Simulation summary

compound	case	theory	remark	log10 of an upper bound on the rate constant in cm³ molecule⁻¹ s⁻¹ (100 °C, high-pressure limit)	log10 of an upper bound on the rate constant in cm³ molecule⁻¹ s⁻¹ (200 °C, high-pressure limit)	log10 of an upper bound on the rate constant in cm³ molecule⁻¹ s⁻¹ (300 °C, high-pressure limit)	log10 of an upper bound on the rate constant in cm³ molecule⁻¹ s⁻¹ (400 °C, high-pressure limit)
the gas-phase ligand exchange InHF2 + AlH3 → InH2F + AlH2F	-	collision theory for hard spheres 5 Å across	not checked against measurements; no saddle was found, and the real rate may be far lower; the pair may be trapped as a complex	-9.4	-9.3	-9.3	-9.2
gas-phase protolysis Cu(P(CH3)3)(acac) + N2H4 → Cu(P(CH3)3)(NH2NH) + Hacac	Hacac: acetylacetone (enol), acac: acetylacetonate	collision-limit rate theory on ωB97M-V//ωB97X-D3(BJ)	this method missed its lab check on rates; no saddle was found, and the real rate may be far lower	-24.4	-20.9	-18.7	-17.0
gas-phase protolysis Ir(acac)(CO)2 + (CH3)3CNH2 → Ir((CH3)3CNH)(CO)2 + Hacac	Hacac: acetylacetone (enol), acac: acetylacetonate	collision-limit rate theory on r2SCAN-D4//ωB97X-D3(BJ)	the same calculation in ωB97M-V missed its lab check on rates; no saddle was found, and the real rate may be far lower	-24.7	-21.3	-19.0	-17.5